Calculated properties

Co2B2O5 (cobalt pyroborate) [P-1, No. 2]
functional: HSE06 hybrid DFT
calculated widest gap near the Fermi level: 4.458 eV
calculated gap between filled and empty levels: 4.458 eV
largest spin moment on one atom: 2.706 μB

PbSn2ZnS4 [P1, No. 1]
functional: r2SCAN meta-GGA
calculated widest gap near the Fermi level: 1.329 eV
calculated gap between filled and empty levels: 1.329 eV

Hf2VSnS8 [P2/m, No. 10], neutral Hf vacancy defect, supercell of 36 atoms
functional: r2SCANh
calculated widest gap near the Fermi level: 0.622 eV
net spin moment of the cell: 1 μB
largest spin moment on one atom: 0.293 μB

ordered W0.25Mo0.75Se2 [P-6m2, No. 187], Cl dopant on a Se site (site 2 of 4), Cl doping level: 4.17%
functional: rev-vdW-DF2
calculated widest gap near the Fermi level: 0.592 eV
calculated gap between filled and empty levels: 0.000 eV